Simulation summary

TaWS3Se (space group Pm), Te substituting for S (site 6 of 6), 1 in 12
functional: LDA
remark: doubtful: the cells may differ in a second way, such as a distortion that only some of them made, so their differences needn't come from the stated change
DOS near EF (about ±0.4 eV): 0.462 states/eV per atom

MgLa7 (space group #225), neutral La-site vacancy (VLa) (next to 10 La and 2 Mg), supercell of 32 atoms
functional: HISS
DOS near EF (about ±0.4 eV): 1.063 states/eV per atom

α-MoB2 (space group #191), N-on-B substitution (NB), x_N = 6.25%
functional: LDA
DOS near EF (about ±0.4 eV): 0.378 states/eV per atom

MnPd9Au2 (space group P4/mmm)
functional: r²SCAN
DOS near EF (about ±0.4 eV): 0.937 states/eV per atom
highest spin magnetic moment among all atomic sites: 4.262 μ_B

Ca2Mg3Ir (space group #194), Zr-on-Ca substitution (ZrCa), site fraction 1/12
functional: GGA-PBEsol
DOS near EF (about ±0.4 eV): 0.612 states/eV per atom

Ir2Cu3Al3 (space group P3m1), neutral Cu vacancy (next to 4 Al, 3 Cu and 4 Ir), 32-atom cell
functional: vdW-DF-C09
DOS near EF (about ±0.4 eV): 0.377 states/eV per atom

YScPd (space group #157), neutral antisite Sc on the Y sublattice (ScY), supercell of 27 atoms
functional: GGA-PBEsol
DOS near EF (about ±0.4 eV): 1.083 states/eV per atom

MgZr2N3 (space group Pnma)
functional: HSE06
DOS near EF (about ±0.4 eV): 0.140 states/eV per atom

Pt6Zn2PbSb3 (space group #6)
functional: HSE06
DOS near EF (about ±0.4 eV): 0.305 states/eV per atom
Pt3ZnSb2–Pt3ZnPb2 mixing energy (Cmcm endmembers as reference): -0.366 meV per atom

Mg3GaSn4 (space group #47)
functional: r²SCAN
remark: doubtful
DOS near EF (about ±0.4 eV): 0.364 states/eV per atom

SrMg2Pt (space group #160), In-on-Mg substitution (InMg) (site 2 of 2), x_In = 6.25%
functional: r²SCAN
DOS near EF (about ±0.4 eV): 0.532 states/eV per atom

A15 Nb3Rh
functional: rMS-RPBEl
DOS near EF (about ±0.4 eV): 0.868 states/eV per atom

VNi14Ge (space group #123)
functional: r²SCAN
remark: doubtful
DOS near EF (about ±0.4 eV): 1.004 states/eV per atom
DOS spin polarization near EF: -62.52 %
highest spin magnetic moment among all atomic sites: 0.916 μ_B

TiPt2CuAl2 (space group #10), Ag-on-Pt substitution (AgPt) (12-fold site), site fraction 1/12
functional: SOGGA
DOS near EF (about ±0.4 eV): 0.477 states/eV per atom

Y8PSe4S3 (space group R-3m), neutral Y vacancy (next to 3 S and 3 Se), 32-atom cell
functional: r²SCAN
DOS near EF (about ±0.4 eV): 0.347 states/eV per atom

Ca2Rh3CuSb4 (space group C222), Na substituting for Ca, 1 in 6
functional: HSE06
DOS near EF (about ±0.4 eV): 0.402 states/eV per atom

Zr2Co6B (space group #225), neutral B-site vacancy (VB), supercell of 36 atoms
functional: GGA-PBEsol
DOS near EF (about ±0.4 eV): 0.961 states/eV per atom
DOS spin polarization near EF: -36.64 %
total spin magnetic moment of the cell: 12.69 μ_B
highest spin magnetic moment among all atomic sites: 0.883 μ_B

Sr3Pt4Ge2 (space group #12)
functional: r2SCAN+SOC
DOS near EF (about ±0.4 eV): 0.402 states/eV per atom

Hf6RhSn2 (space group #189), neutral antisite Sn on the Hf sublattice (SnHf) (13-fold site), supercell of 27 atoms
functional: AM05
DOS near EF (about ±0.4 eV): 0.776 states/eV per atom

Sr2Rh4InAs3 (space group #115), neutral Rh-site vacancy (VRh) (site 2 of 3), supercell of 30 atoms
functional: vdW-DF
DOS near EF (about ±0.4 eV): 0.607 states/eV per atom

Ba3Cu3Si2 (space group #166), neutral Ba-site vacancy (VBa) (14-fold site), supercell of 32 atoms
functional: HISS
DOS near EF (about ±0.4 eV): 0.280 states/eV per atom

V5MoFe2 (space group #139), W-on-Mo substitution (W_Mo), site fraction 1/4
functional: GGA-PBEsol
DOS near EF (about ±0.4 eV): 0.811 states/eV per atom

Pd7InSb2As2 (space group #12), neutral Pd-site vacancy (VPd) (6-fold site), supercell of 48 atoms
functional: HSE06
DOS near EF (about ±0.4 eV): 0.263 states/eV per atom

Hf6In2N (space group #225), neutral In-site vacancy (VIn), supercell of 36 atoms
functional: HSE06
DOS near EF (about ±0.4 eV): 0.691 states/eV per atom

TaMn4Zn (space group #216), neutral antisite Zn on the Ta sublattice (ZnTa), supercell of 24 atoms
functional: HSE06
remark: doubtful
DOS near EF (about ±0.4 eV): 0.532 states/eV per atom
total spin magnetic moment of the cell: 38.92 μ_B
highest spin magnetic moment among all atomic sites: 3.142 μ_B

Nb3WMo4 (space group #123), Ti-on-W substitution (TiW), site fraction 1/4
functional: r²SCAN
DOS near EF (about ±0.4 eV): 0.629 states/eV per atom

PtTe2 (space group #12)
functional: rVV10
DOS near EF (about ±0.4 eV): 0.378 states/eV per atom

HfTiMo2N2 (space group #74)
functional: r2SCAN+D3(BJ)-ATM
DOS near EF (about ±0.4 eV): 0.464 states/eV per atom
HfMoN–TiMoN mixing energy (P4/nmm endmembers as reference): 18.68 meV per atom

Ti11PbAu4 (space group #9), middle pair
functional: r²SCAN
DOS near EF (about ±0.4 eV): 1.035 states/eV per atom

ordered MoAs0.75P0.25 (space group #6)
functional: HSE12s
remark: doubtful: the average over energy may be far from the value at the Fermi level itself, and can even change the other way
DOS near EF (about ±0.4 eV): 0.444 states/eV per atom

CaPt4Au8 (space group #12), neutral Au self-interstitial (Au_i), supercell of 26 atoms
functional: MGGAC
DOS near EF (about ±0.4 eV): 0.372 states/eV per atom

TiCoPdGa (space group #119), Pb-on-Ga substitution (PbGa), site fraction 1/8
functional: BEEF-vdW
DOS near EF (about ±0.4 eV): 0.717 states/eV per atom